1. orthorhombic BaCuLuS₂Se (space group Cmcm), on the lattice of BaLaCuS2Se: PBEsol calculated direct band gap 1.155 eV
2. trigonal AlB₂N₂P (space group P3m1): PBEsol (remark: doubtful: the gap is so narrow that the bands may be crossed or inverted) calculated direct band gap 0.825 eV
3. Pt3SeS5 (space group R3): r2SCAN+D3(BJ) calculated direct band gap 0.950 eV
4. monoclinic CdO₇Si₂Zr (space group C2): GW (G₀W₀@HSE06) calculated direct band gap 6.555 eV, 50th-percentile optical transition energy 13.25 eV
5. Mg2CdZn2Se5 (space group I-4m2): r2SCAN calculated direct band gap 1.984 eV
6. SrPbTeO6 (space group P312), on the lattice of SrSnTeO6: HSE06 calculated direct band gap 3.957 eV
7. monoclinic F₂H₂Sn (space group C2/c), at 2 GPa: DD-RSH-CAM calculated direct band gap 7.957 eV
8. K2InBiCl6 (space group R3): DD-r2SCANH calculated direct band gap 4.329 eV
9. Al2Si2O7 (space group P21/c): DD-r2SCANH calculated direct band gap 9.215 eV
10. Cd5HgS5Se (space group Cm): GLLB-SC calculated direct band gap 1.653 eV
11. Ba2CaRuS6 (space group I4/m): HSE06 calculated direct band gap 1.673 eV
12. Cd6Zn2Se5Te3 (space group P3m1), +0.75% shear strain between [0001] and [1-100]: PBEsol (remark: doubtful: the gap is so narrow that the bands may be crossed or inverted) calculated direct band gap 0.016 eV
13. Al₂MgO₄ spinel, -1.5% biaxial strain in the (110) plane: HSE06 calculated direct band gap 7.314 eV, strain energy per atom 5.913 meV per atom, average in-plane normal stress (+ tensile, − compressive) -6.475 GPa
14. MgCdSe2 (space group R-3m): HSE06@PBE calculated direct band gap 1.596 eV
15. monoclinic Pb₂SSnSrTe₃ (space group Pm), -2% uniaxial strain along [100]: r2SCAN calculated direct band gap 1.109 eV
16. CH3Cl3Sn (space group Pnma), +3.6% shear strain between [001] and [010]: r2SCANh calculated direct band gap 5.032 eV
17. triclinic C₈H₁₆N₂O₈S₂ (space group P1̄), at 3 GPa: HSE06+D3 calculated direct band gap 4.495 eV
18. Mg3Cd4Se7 (space group R3m), on the lattice of Mg3Zn4Se7: LDA calculated direct band gap 0.959 eV
19. trigonal Al₅As₄InP₂ (space group P3m1), +2% uniaxial strain along [1-100], other dimensions held: HSE06 calculated direct band gap 1.880 eV, direction-averaged hole mass m_h (harmonic mean) 0.311 m_0, strain energy per atom 3.987 meV per atom, uniaxial stress σ (positive in tension) 2.764 GPa
20. monoclinic Cd₆S₄SeTe (space group Cm): r2SCAN calculated direct band gap 0.762 eV
21. InAl2AsSb2 (space group Cm): r2SCAN calculated direct band gap 0.969 eV
22. triclinic C₆H₁₂N₂PdS₄ (space group P1̄), at 1.5 GPa: rev-vdW-DF2 calculated direct band gap 2.242 eV
23. monoclinic GeSSe (space group P2/m): r2SCANh calculated direct band gap 0.622 eV
24. monoclinic C₁₂H₈AgN₅S₃ (space group C2): HSE06+D3(BJ) (remark: doubtful) calculated direct band gap 0.955 eV
25. orthorhombic Cs₃FH₂ (space group Cmcm): PBE0 calculated direct band gap 4.404 eV, 50th-percentile optical transition energy 12.62 eV
26. monoclinic ordered Zn₀.₃₇₅Cd₀.₆₂₅S (space group Pm): r2SCAN calculated direct band gap 1.797 eV
27. monoclinic ordered GeTe₀.₅S₁.₅ (space group C2), -1% uniaxial strain along [010]: PBEsol calculated direct band gap 1.449 eV
28. SrZnF4 (space group I41/a): HSE06 calculated direct band gap 7.564 eV, 50th-percentile optical transition energy 16.26 eV
29. rhombohedral Sc₂Te₃ (space group R3̄c): HSE06 calculated direct band gap 1.177 eV
30. trigonal Al₂Cd₂S₂Se₃ (space group P3̄m1): DD-RSH-CAM calculated direct band gap 1.878 eV
31. triclinic C₁₅H₁₅N₃O₂ (space group P1̄), at 4 GPa: HSE06+D3(BJ) calculated direct band gap 1.879 eV, direction-averaged hole mass m_h (harmonic mean) 1.993 m_0
32. zinc-blende GaN (space group F-43m), -0.8% uniaxial strain along [110]: PBEsol calculated direct band gap 1.721 eV; vs expt.: unstrained GaN (β, F-43m): band gap = 3.23 eV (300 K, direct)